| Formula | Space group | Case | Functional | Remark | Result |
|---|---|---|---|---|---|
| NiRu | R-3m | +2.4% biaxial strain in the (0001) plane | DFT-r2SCAN | - | density of states within about 0.2 eV of the Fermi level 1.451 states/eV per atom; mean Fermi velocity 3.146 10⁵ m/s; energy relative to the unstrained cell 23.41 meV/atom; mean in-plane stress, positive in tension 12.29 GPa |
| WTe2 | - | atomically thin sheet, +1.5% biaxial strain in its plane | DFT-PBE | - | density of states within about 0.2 eV of the Fermi level 0.142 states/eV per atom; energy relative to the unstrained cell 6.469 meV/atom; mean in-plane stress, positive in tension 1.784 N/m |
| TaW | Cmmm | -1.5% uniaxial strain along [100] | RPBE | - | density of states within about 0.2 eV of the Fermi level 0.756 states/eV per atom; mean Fermi velocity 6.300 10⁵ m/s; energy relative to the unstrained cell 2.357 meV/atom; uniaxial stress, positive in tension -3.236 GPa |
| Li2AgHF2 | P-3m1 | +3% biaxial strain in the (0001) plane | DFT-PBEsol | doubtful | density of states within about 0.2 eV of the Fermi level 0.062 states/eV per atom |
| LiAg5Pb2 | Pm | - | DFT-PBEsol | - | density of states within about 0.2 eV of the Fermi level 0.271 states/eV per atom |
| NbSbBr | P3m1 | +1% biaxial strain in the (0001) plane, other dimensions held | WC | - | density of states within about 0.2 eV of the Fermi level 0.755 states/eV per atom; mean Fermi velocity 3.313 10⁵ m/s |
| SrNi2As2 | I4/mmm | - | RPBE | - | density of states within about 0.2 eV of the Fermi level 0.672 states/eV per atom |
| Ni3Cu3Al2 | Pmm2 | - | DFT (LDA) | - | density of states within about 0.2 eV of the Fermi level 0.469 states/eV per atom |
| RuCo3GeSi3 | R3 | +1.5% biaxial strain in the (0001) plane | r²SCAN+rVV10 | - | density of states within about 0.2 eV of the Fermi level 0.522 states/eV per atom; spin polarisation near the Fermi level -55.08 %; largest spin moment on one atom 0.502 μB |
| Fe2RuNi | P4/mmm | on the lattice of Fe2CoNi | DFT-PBE | - | density of states within about 0.2 eV of the Fermi level 1.385 states/eV per atom; largest spin moment on one atom 2.518 μB |
| CoNiAl2 | P2/m | - | DFT-PBEsol | - | density of states within about 0.2 eV of the Fermi level 0.721 states/eV per atom; mean Fermi velocity 3.354 10⁵ m/s; spin polarisation near the Fermi level -30.95 %; largest spin moment on one atom 0.583 μB |
| VPt2Se4Te2 | P-3m1 | at 6 GPa | PBE+D3(BJ) | - | density of states within about 0.2 eV of the Fermi level 0.460 states/eV per atom; spin polarisation near the Fermi level 66.84 %; largest spin moment on one atom 1.651 μB |
| ordered NiSi0.25Ge0.75 | Pm | - | optB88-vdW | - | density of states within about 0.2 eV of the Fermi level 0.320 states/eV per atom |
| IrAg3 | Pnnm | - | DFT-PBE | - | density of states within about 0.2 eV of the Fermi level 0.564 states/eV per atom; spin polarisation near the Fermi level 8.39 %; largest spin moment on one atom 0.520 μB |
| ordered W0.5Mo1.5NiPt | Pmm2 | on the lattice of WMo3Ir2Pt2 | DFT-PBEsol | - | density of states within about 0.2 eV of the Fermi level 0.862 states/eV per atom |
| CaSb2 | P21/m | - | DFT-PBEsol | doubtful | density of states within about 0.2 eV of the Fermi level 0.336 states/eV per atom |
| ordered CdSe0.8Te0.2 | C2/m | at 0.5 GPa | DFT-r2SCAN | - | density of states within about 0.2 eV of the Fermi level 0.115 states/eV per atom |
| NbAg | Pmma | on the lattice of MoAg | rSCAN | - | density of states within about 0.2 eV of the Fermi level 0.538 states/eV per atom; mean Fermi velocity 5.059 10⁵ m/s |
| Ti2TaNi2PdGe3 | Amm2 | +1.5% biaxial strain in the (001) plane, other dimensions held | DFT-PBE | doubtful: the average over energy may be far from the value at the Fermi level itself, and can even change the other way | density of states within about 0.2 eV of the Fermi level 0.548 states/eV per atom |
| AuMn2TiO4 | Pmmm | - | DFT (LDA) | - | density of states within about 0.2 eV of the Fermi level 0.225 states/eV per atom; spin polarisation near the Fermi level -60.88 %; largest spin moment on one atom 3.866 μB |
| Sr2CuCoO6 | P4/mmm | - | DFT-PBE | - | density of states within about 0.2 eV of the Fermi level 0.623 states/eV per atom; spin polarisation near the Fermi level -61.06 %; largest spin moment on one atom 1.897 μB |
| TaWS4 | P-6m2 | +1% biaxial strain in the (0001) plane | DFT-PBE | - | density of states within about 0.2 eV of the Fermi level 0.389 states/eV per atom |
| HfTa3Si4 | Pmm2 | - | LAK | - | density of states within about 0.2 eV of the Fermi level 0.351 states/eV per atom |
| CoAl7 | P2/m | -1.5% biaxial strain in the (001) plane | DFT-PBE | - | density of states within about 0.2 eV of the Fermi level 0.466 states/eV per atom |